DFT results

Calculations on Li₂TlSb (space group Fm3̄m, no. 225) with DFT (r2SCAN) yield a valence-band separation E_v1 − E_v2 of 0.94 eV.
With DFT (r2SCAN), we obtain for K4GeO4 (space group P-1) a valence-band separation E_v1 − E_v2 of 0.01 eV.
With r²SCAN+rVV10, we obtain for SrAgSCl (space group R3̄m, no. 166) a valence-band separation E_v1 − E_v2 of 0.00 eV.
With DFT (r2SCAN), we obtain for K3Hg2CdF9 (space group P-3m1) a valence-band separation E_v1 − E_v2 of 0.00 eV.
With DFT (r2SCAN), we obtain for K₈Pd₃H₈ (space group C2/m, no. 12) a valence-band separation E_v1 − E_v2 of 0.00 eV.
With DFT (r2SCAN), we obtain for Li₄SmEr₃Se₈ (space group R3̄m, no. 166) a valence-band separation E_v1 − E_v2 of 0.02 eV.
With r²SCAN+rVV10, we obtain for TlGaI₄ (space group P2₁/c, no. 14) a valence-band separation E_v1 − E_v2 of 0.00 eV.
With DFT (r2SCAN), we obtain for Tm₃CuSiS₇ (space group P6₃, no. 173) a valence-band separation E_v1 − E_v2 of 0.00 eV.
Calculations on Ba₂HfO₄ (space group I4/mmm, no. 139) with DFT (r2SCAN) yield a valence-band separation E_v1 − E_v2 of 0.23 eV.
With r²SCAN+rVV10, we obtain for Cs4OBr2 (space group I4/mmm) a valence-band separation E_v1 − E_v2 of 0.00 eV.
With r²SCAN+rVV10, we obtain for Y₂GeTe₄ (space group C2/m, no. 12) a valence-band separation E_v1 − E_v2 of 0.17 eV.
With r²SCAN+rVV10, we obtain for Rb₃Pm₃ZrS₈ (space group R3̄m, no. 166) a valence-band separation E_v1 − E_v2 of 0.00 eV.